Simulation summary

- oxygen vacancy near the a-SiO₂/a-InGaZnO₄ interface, z = 1.2 Å into amorphous InGaZnO₄, with z = 0 at interface 2: HISS (remark: one site in one model; shallow levels aren't counted; includes a wider rearrangement of the stack; a lower structure may be missing) lowest-formation-energy charge state with the Fermi level at the valence band edge of amorphous InGaZnO₄ 2 e, stable charge q with the Fermi energy at the amorphous InGaZnO₄ conduction-band edge 0.00 e